Calculated properties

PBEsol run on SrBaF4 in R-3m, (11-20) facet, 4.3 Å thick finished: E_surf = 0.6 J/m2
PET-OMat-S (machine-learned potential) run on ZnSrBaAs2 in P3m1, (11-20) facet, 4.4 Å thick finished: E_surf = 0.5 J/m2
r²SCAN run on Sn3Ge2 in P4/mbm, (100) facet, 8.0 Å thick finished: E_surf = 0.3 J/m2
PET-OMat-S (machine-learned potential) run on Sn2Au2CuAg in Immm, (100) facet, 6.0 Å thick finished: E_surf = 0.7 J/m2